First-principles data

We ran AM05+SOC on HfFeSb (space group P63mc) and found that its magnetic moment is 0.30 μB/atom.

When K$_{2}$BaIrO$_{4}$ (space group I$\bar{4}$m2, tetragonal) is calculated with r2SCAN, the formation energy is -1.78 eV/atom.